With r2SCAN+rVV10 with HSE06 band edges, we obtain for a GeSe/WS2 heterobilayer (remark: this method failed a lab check: barrier for holes) an Ev(WS2) - Ev(GeSe) of -0.826 eV.